DFT results

With r2SCAN+D3(BJ)-ATM, we obtain for Si2H8NO2P (#14) a mean atomic volume of 12 Å³/atom. Calculations on P2-type NaCoO2 (+3% [1-100]/[0001] shear strain) with r²SCAN yield an E(ε) − E(0) of 1.780 meV/atom and a τ of 2.016 GPa. With PBEsol, we obtain for tetragonal AgGaS2 ((110) in-plane biaxial strain of +0.8%) a hole effective mass m_h* harmonically averaged over directions of 0.357 m0, an E(ε) − E(0) of 0.846 meV/atom and a mean in-plane stress σ_∥ (positive = tensile) of 0.906 GPa. With PBEsol, we obtain for ordered SnSe0.2Te0.8 (#166) an E_form of -0.3 eV/atom. Calculations on Ca2GeS4 (P21/m) (-1.2% uniaxial strain along [001]) with r²SCAN yield a mean atomic volume of 23 Å³/atom. Calculations on Ta3Cu5 (#65) with PBEsol yield a mass per unit volume of 12.79 g/cm^3, an average nearest-neighbour interatomic distance of 2.579 Å, a lattice constant a of 6.741 Å, a b-axis length of 8.205 Å, a length of lattice vector c of 4.038 Å and a ⟨d⟩ from the Cu site to its 12 NNs of 2.723 Å. With r²SCAN, we obtain for PbMg4S3Se2 (#107) an electron effective mass of 0.36 m0. Calculations on ZrSn4S7Se3 (#156) with evGW0@PBEsol yield a calculated band gap E_g of 1.4 eV.